At the vdW-DF2 level, HfTi3Mo2Pt2 (space group I4mm) (+1.2% biaxial strain in the (110) plane) shows a DOS within ~0.2 eV of E<sub>F</sub> of 0.685 states/eV per atom, an E(ε) − E(0) of 3.227 meV/atom and a direction-averaged in-plane stress σ<sub>ip</sub> (positive for tension) of 2.687 GPa.